With HISS, we obtain for the NdO₂ (010) surface in C2/m (4.0 Å thick film) an IP of 5.9 eV.

Calculations on the Pb₃CdS₂Se₂ (112̄0) surface in R3̄m (10.4 Å thick film) with DFT (r2SCAN) yield an IP of 4.9 eV.

With DFT (r2SCAN), we obtain for the In₄GaAs₂Sb₃ (100) surface in Imm2 (8.9 Å thick film) an IP of 4.8 eV.

Calculations on the KCeSe₄ (100) surface in P4/nbm (12.5 Å thick film) with DFT (r2SCAN) yield an IP of 4.0 eV.

With HISS, we obtain for the SrCa₅Se₆ (010) surface in C2/m (6.3 Å thick film) an IP of 4.8 eV.

Calculations on the (110) surface of PdTl2Cl6 in Fm-3m (13.7 Å film) with HSE03 yield an IP of 7.9 eV.

Calculations on an atomically thin sheet of Bi₂In₂Sb₂Te₉ in C2/m (1L) with HSE06+D3(BJ) yield an IP of 5.4 eV.

With DFT (r2SCAN), we obtain for the Na₄SnSe₄ (001) surface in P4̄2₁c (7.3 Å thick film) an IP of 5.9 eV.